Calculated properties

With r2SCAN, we obtain for La2TeO6 [P212121] a Raman shift Δν̃ of the most intense peak of 703 cm^-1, a percent area of the most intense Raman band of 34, a scattering efficiency of the strongest Raman-active phonon of 220 ×10⁻⁹ per cm per sr, a total Raman scattering efficiency S of 650 ×10⁻⁹ per cm per sr and an isotropic average of the electronic dielectric tensor of 3.85.